DFT results

Within PBEsol, the Si-rich antiphase boundary on (0 0 1) with displacement vector 1/3[0 0 1] in C11b WSi2 (remark: not checked against measurements) is found to have an antiphase boundary energy at the chemical potential of elemental Si of 2.872 J m⁻².